{"compound": "gas-phase reaction Se(CF3)2 → Se(CF3) + CF3", "method": "a collision-limit estimate on PBE0-D3(BJ)", "remark": "not checked against measurements", "log₁₀ of the upper-bound high-pressure-limit rate coefficient in s⁻¹ at 200 °C": -8.3, "log₁₀ of the upper-bound high-pressure-limit rate coefficient in s⁻¹ at 300 °C": -3.5, "log₁₀ of the upper-bound high-pressure-limit rate coefficient in s⁻¹ at 400 °C": -0.1}
{"compound": "(0001) surface of GaN, three quarters of its topmost gallium atoms capped by OH and the remainder by H2O, following adsorption of 1.0 HCl per square nanometer", "system": "1.05 nm² surface cell", "method": "r²SCAN+rVV10", "remark": "the polar slab has an unscreened field; the starting surface has a lower form", "vacuum level shift relative to the unmodified surface, referenced to the electrostatic potential deep in the slab [eV]": 0.39}